[r2SCAN+rVV10] a free-standing (111) film of 5 cation layers cut from polar orthorhombic (Pca21) HfO2, polar axis c, at +3% biaxial strain, with 1 × (OH⁻ added on the positive face and H⁺ added on the negative face) per 48 Å² cell (remark: not checked against measurements): ECoN in cation layer 1 (numbered from the positive face of the polarization) = 5.7, ECoN in cation layer 2 (numbered from the positive face of the polarization) = 6.5, ECoN in cation layer 3 (numbered from the positive face of the polarization) = 6.6, ECoN in cation layer 4 (numbered from the positive face of the polarization) = 6.6, ECoN in cation layer 5 (numbered from the positive face of the polarization) = 5.6